DFT results

initially bare InP(110), after adsorbing 8.2 HCl per nm², removal of one surface atom as PCl3(g), 1.47 nm² cell | rev-vdW-DF2//r2SCAN+rVV10 (remark: not checked against measurements; a rebuilt layer, which a real surface needn't reach; an upper bound) | energy of removal at the most favourable site found, using surface ligands where any are needed 3.50 eV
α-Al$_2$O$_3$(0001) following HBr adsorption on the bare surface to θ = 7.3 nm⁻², removal of one surface atom as H2O(g), 1.37 nm² surface cell | RPBE//r2SCAN+rVV10 (remark: not checked against measurements; a rebuilt layer, which a real surface needn't reach; an upper bound) | energy of removal at the most favourable site found, using surface ligands where any are needed 1.33 eV
Br-covered Ge(100) at 6.3 Br atoms/nm², starting from the clean p(2×2) buckled-dimer surface, removal of one surface atom as GeBr4(g), 1.28 nm² surface cell | RPBE//r2SCAN+rVV10 (remark: not checked against measurements; an upper bound) | energy of removal at the most favourable site found, using surface ligands where any are needed 2.88 eV
bixbyite-type In$_2$O$_3$(111) prehydroxylated with 3.4 OH/nm² in bridge sites, after uptake of 2.3 HF/nm², removal of one surface atom as H2O(g), 1.78 nm² surface cell | rev-vdW-DF2//r2SCAN+rVV10 (remark: not checked against measurements; a rebuilt layer, which a real surface needn't reach; an upper bound) | energy of removal at the most favourable site found, using surface ligands where any are needed 1.16 eV
reconstructed, initially bare β-Ga$_2$O$_3$(010) surface with 7.3 HBr/nm² adsorbed, removal of one surface atom as GaBr3(g), 1.37 nm² surface cell | HSE06//r2SCAN+rVV10 (remark: not checked against measurements; a rebuilt layer, which a real surface needn't reach; an upper bound) | energy of removal at the most favourable site found, using surface ligands where any are needed 0.59 eV
hydroxyl-terminated MgO(111) slab (13.1 bridging OH/nm²) that has adsorbed 2.2 HF/nm², removal of one surface atom as MgF2(g), 0.92 nm² surface cell | RPBE//r2SCAN+rVV10 (remark: not checked against measurements; a rebuilt layer, which a real surface needn't reach; an upper bound) | energy of removal at the most favourable site found, using surface ligands where any are needed 5.18 eV
initially bare Si(100), with buckled dimers (p(2×2)), after adsorbing 6.8 F per nm², removal of one surface atom as SiF2(g), 1.18 nm² cell | HSE06//r2SCAN+rVV10 (remark: not checked against measurements; an upper bound) | energy of removal at the most favourable site found, using surface ligands where any are needed 4.66 eV
hydroxylated monoclinic HfO2(-111), with 2.3 terminal OH and 2.3 bridging OH per nm², after replacing 4.6 OH per nm² by F, removal of one surface atom as HfF4(g), 1.31 nm² cell | r2SCAN+rVV10 (remark: not checked against measurements; an upper bound) | energy of removal at the most favourable site found, using surface ligands where any are needed 8.95 eV
initially bare a-InGaZnO$_4$ after replacement of 6.0 O/nm² with F (2 F per O replaced), removal of one surface atom as GaF3(g), 1.16 nm² surface cell | rev-vdW-DF2//r2SCAN+rVV10 (remark: not checked against measurements; an upper bound; one patch of a glass that a learned potential made) | energy of removal at the most favourable site found, using surface ligands where any are needed 3.67 eV
O-covered Al(110) at a coverage of 4.4 O atoms/nm², starting from the clean surface, removal of one surface atom as Al(g), 0.90 nm² surface cell | r2SCAN+rVV10 (remark: not checked against measurements; a rebuilt layer, which a real surface needn't reach; an upper bound) | energy of removal at the most favourable site found, using surface ligands where any are needed 4.01 eV
initially bare NiAl(110), after adsorbing 26.0 O per nm², removal of one surface atom as AlO(g), 0.92 nm² cell | RPBE//r2SCAN+rVV10 (remark: not checked against measurements; a rebuilt layer, which a real surface needn't reach; an upper bound) | energy of removal at the most favourable site found, using surface ligands where any are needed 8.13 eV
2×1-reconstructed Si$_{0.5}$Ge$_{0.5}$(100) surface, one H on each dimer atom, after it has adsorbed 2.4 HCl per nm², removal of one surface atom as GeH2(g), 1.23 nm² surface cell | rev-vdW-DF2//r2SCAN+rVV10 (remark: not checked against measurements; a rebuilt layer, which a real surface needn't reach; an upper bound; one random arrangement of the alloy) | energy of removal at the most favourable site found, using surface ligands where any are needed 2.56 eV
bixbyite-type Y$_2$O$_3$(111) prehydroxylated with 3.1 OH/nm² in bridge sites, after uptake of 4.1 HF/nm², removal of one surface atom as H2O(g), 1.94 nm² surface cell | rev-vdW-DF2//r2SCAN+rVV10 (remark: not checked against measurements; an upper bound) | energy of removal at the most favourable site found, using surface ligands where any are needed 1.29 eV
O-covered Cu(110) at a coverage of 8.4 O atoms/nm², starting from the clean surface, removal of one surface atom as Cu(g), 0.72 nm² surface cell | RPBE//r2SCAN+rVV10 (remark: not checked against measurements; a rebuilt layer, which a real surface needn't reach; an upper bound) | energy of removal at the most favourable site found, using surface ligands where any are needed 2.96 eV
initially bare rutile-phase TiO$_2$(110) with O replaced by Br (2 Br per O) at an areal density of 3.5 O nm⁻², removal of one surface atom as TiBr4(g), 1.15 nm² surface cell | HSE06//r2SCAN+rVV10 (remark: not checked against measurements; an upper bound; sensitive to the slab's thickness) | energy of removal at the most favourable site found, using surface ligands where any are needed 0.86 eV
I-covered Ir(111) at a coverage of 5.2 I atoms/nm², starting from the clean surface, removal of one surface atom as IrI3(g), 0.76 nm² surface cell | rev-vdW-DF2//r2SCAN+rVV10 (remark: not checked against measurements; an upper bound) | energy of removal at the most favourable site found, using surface ligands where any are needed 8.90 eV